PBEsol + a wind-force scattering model gives the Hf solute–vacancy exchange jump into a neighboring Al site of aluminum (No. 225) (migration path of 2.83 Å, initial-to-final site vector (0, 0.5, 0.5) in crystal coordinates) (remark: the same calculation in r2SCAN missed its lab check) an electron-wind coefficient K = Z*_wind ρ for current along the jump (negative for a push along the electron flow) of -656 micro-ohm cm.

optB88-vdW//rev-vdW-DF2 gives MoO2F(ads) → MoO2(ads) + F(ads) on the Mo(321) surface (remark: this method puts whole depositions too far uphill) a ΔE_rxn (species adsorbed separately) of -0.98 eV.